{"formula": "α-cristobalite SiO2(101) with 4.9 single Si-OH groups per nm²", "case": "reaction O-ZnMe* + H → O-Zn(CH2)* + H2 (hydrogen abstraction by a radical; following O-H* + ZnMe2 → O-ZnMe* + CH4; the grafted Zn is bonded to one O of the surface), 1.63 nm² supercell", "xc": "ωB97M-V//r2SCAN+rVV10 with a CCSD(T) cluster correction", "remark": "not checked against measurements", "activation energy from the adsorbed state [eV]": 0.38, "transition-state energy relative to the separated reactants [eV]": 0.38, "activation energy of the reverse reaction starting from the adsorbed products [eV]": 0.53, "overall activation energy, largest rise from any state to a later one, with desorption included [eV]": 0.38}